DFT results

r2SCAN+rVV10 predicts that MgAgNaSiO₄ (space group Pc, #7) has a volume per atom of 13 Å3/atom. NEVPT2 predicts that HgCuSi₃P₅ (space group C2, #5) has a Co²⁺ ⁴A_2 → ⁴T_1(F) transition energy of 1.04 eV and an energy of the ⁴T_1(⁴P) absorption band of Co²⁺ of 2.46 eV. r²SCAN predicts that Cu₅PdCsP₂ (space group P4/mmm, #123) has a bulk modulus B0 of 52 GPa. BEEF-vdW, on RPBE's structures predicts that the (001) surface of Ba6Ag5 (space group Immm) (remark: relaxed again to a volume 10% larger than its try's) has a BEEF-vdW hydrogen adsorption energy E_ads of -0.54 eV, a ΔE_CO* (BEEF-vdW) of -1.13 eV and a BEEF-vdW adsorption energy difference E_ads(H) − E_ads(CO) of 0.59 eV. r2SCAN+rVV10 gives Be₅Sb₂Te₄ (space group I4₁/amd, #141) a volume per atom of 23 Å3/atom. r²SCAN predicts that the (010) surface of TcGa₃N₄ (space group Pmn2₁, #31) has a WF of 4.9 eV. LDA predicts that a dilute Cu solute in ScZrW2MoC5 (space group Pm) has a solution enthalpy ΔH_sol of copper of 2.86 eV, a ΔH_sol(Cu) at saturation of 2.86 eV, a relaxation volume of the Cu solute of 8.7 Å^3 and a heat of solution at saturation minus that from the element of 0.00 eV. r²SCAN gives Sr3Ce2O6 (space group C2/m) a modulus of elasticity in shear of 40 GPa and a Young's modulus (Y) of 103 GPa. PBEsol predicts that MnCr₈ (space group I4/mmm, #139) has a bulk modulus B0 of 249 GPa. r²SCAN gives AlMgNaB₂₆C₆N₂₀ (space group P312, #149) a bulk modulus B0 of 121 GPa. r²SCAN gives the (100) surface of Ac₃BC₂N (space group Cmcm, #63) a γ_surf of 0.7 J m⁻². band alignment (HSE06, as a correction to r2SCAN+rVV10) predicts that the (100) surface of UPb₂O₅ (space group P2/c, #13) (against: water) has an energy difference EC − E(H⁺/H₂) at pH 7 (HSE06, vacuum scale) of 1.20 eV, an E(O₂/H₂O) − EV (HSE06, pH 7) of 0.63 eV and a lesser of the H₂ and O₂ evolution margins in neutral water at the lowest-energy facet with the HSE06 hybrid functional of 0.63 eV. r2SCAN+rVV10 gives the (11-1) surface of Cu2HfI6 (space group Pc) a γ_surf of 0.2 J m⁻². r²SCAN predicts that IrCaSi (space group P4/nmm, #129) has a volume per atom of 20 Å3/atom. r²SCAN predicts that LaSrSiO₃N (space group Pnma, #62) has a volume per atom of 14 Å3/atom. r2SCAN+D4 predicts that Ta₂S (space group P4/nmm, #129) has a modulus of elasticity in shear of 66 GPa and a Young's modulus (Y) of 161 GPa. r²SCAN predicts that Ti₅Li₁₁O₁₆ (space group P1̄, #2) has a bulk modulus B0 of 111 GPa. r2SCAN+rVV10 predicts that the (10-1) surface of LiCa3AlAs2Se2 (space group P2/m) has a γ_surf of 0.7 J m⁻². r²SCAN gives the (010) surface of ZnSiP2 (space group Pca21) a γ_surf of 0.9 J m⁻². r2SCAN+U predicts that CuCaO₂ (space group P4/mmm, #123) has a volume per atom of 12 Å3/atom. HSE06 gives Sr₂TlCl₅ (space group P2₁/c, #14) a calculated smallest direct band-gap energy Eg,dir of 5.29 eV and a calculated band gap including spin-orbit coupling of 4.95 eV. HSE06 gives BaSrOCl2 (space group C2/m) a calculated band gap of 5.0 eV. r2SCAN+rVV10 gives Ir₈MgSc₅Cs₂Ge₂ (space group I4/mmm, #139) a volume per atom of 20 Å3/atom. r²SCAN gives SnScTe₂ (space group R3̄m, #166) a net magnetic moment μ of 0.0 Bohr magnetons per atom.